Computed values

* rock salt ZrN, neutral V$_{Zr}$ defect, supercell of 32 atoms, under zirconium-rich conditions: r²SCAN (remark: doubtful) energy of formation 2.94 eV